Simulation summary

PH3/H(1 ML, fcc)/Ru(0001), non-dissociative adsorption, θ = 0.99 nm⁻² by r2SCAN+rVV10 => deformation energy of the substrate 0.52 eV, adsorbate contribution to the deformation energy 0.09 eV, interaction energy of the deformed adsorbate and surface -1.25 eV, nonlocal dispersion contribution to the adsorption energy -0.23 eV, ΔZPVE upon adsorption 0.12 eV, highest harmonic wavenumber of the adsorbate 2426 cm⁻¹
phenol adsorbed on bare C54-TiSi2(001), non-dissociative adsorption, θ = 0.64 nm⁻² by r2SCAN+rVV10 (remark: the thin slab distorts; the surface is metastable, as it has a lower form) => deformation energy of the substrate 0.36 eV, adsorbate contribution to the deformation energy 2.91 eV, interaction energy of the deformed adsorbate and surface -4.64 eV, nonlocal dispersion contribution to the adsorption energy -0.56 eV
HF adsorbed on fluorinated anatase TiO2(001), with 4.7 terminal F per nm², non-dissociative adsorption, θ = 0.78 nm⁻² by r2SCAN+rVV10 (remark: the real surface's reconstruction is left out) => deformation energy of the substrate 0.94 eV, adsorbate contribution to the deformation energy 0.12 eV, interaction energy of the deformed adsorbate and surface -1.71 eV, nonlocal dispersion contribution to the adsorption energy -0.16 eV, ΔZPVE upon adsorption 0.08 eV, highest harmonic wavenumber of the adsorbate 2728 cm⁻¹
EtNH2 adsorbed on amorphous Al2O3 with 7.2 OH per nm², non-dissociative adsorption, θ = 0.90 nm⁻² by r2SCAN+rVV10 (remark: one small patch, and a learned potential made the glass; the surface is metastable, as it has a lower form) => deformation energy of the substrate 0.47 eV, adsorbate contribution to the deformation energy 0.02 eV, interaction energy of the deformed adsorbate and surface -1.97 eV, nonlocal dispersion contribution to the adsorption energy -0.23 eV